| Formula | Method | Remark | Result |
|---|---|---|---|
| monolayer BiTeBr stacked on monolayer BiOBr | r2SCAN+rVV10 with HSE06 band edges | - | CBO (BiTeBr − BiOBr) -0.792 eV |
| monolayer BiTeCl stacked on monolayer phosphorene | r2SCAN+rVV10 with HSE06 band edges | unreliable, as it has next to no gap | CBO (BiTeCl − phosphorene) -1.979 eV |
| monolayer Bi2Te2Se stacked on monolayer SnSe2 | r2SCAN+rVV10 with HSE06 band edges | - | CBO (Bi2Te2Se − SnSe2) -0.120 eV |
| monolayer PbBi2Te4 stacked on monolayer PtSTe | r2SCAN+rVV10 with HSE06 band edges | unreliable, as it has next to no gap | CBO (PbBi2Te4 − PtSTe) -1.256 eV |
| monolayer BiClTe stacked on monolayer MgPSe3 | r2SCAN+rVV10 with HSE06 band edges | - | CBO (BiClTe − MgPSe3) -0.972 eV |
| monolayer MgAl2S4 stacked on monolayer BiBrTe | r2SCAN+rVV10 with HSE06 band edges | - | CBO (MgAl2S4 − BiBrTe) 1.677 eV |
| monolayer BiITe stacked on monolayer WSeS | r2SCAN+rVV10 with HSE06 band edges | - | CBO (BiITe − WSeS) -0.762 eV |
| monolayer MoTe2 stacked on monolayer BiBrTe | r2SCAN+rVV10 with HSE06 band edges | - | CBO (MoTe2 − BiBrTe) 0.877 eV |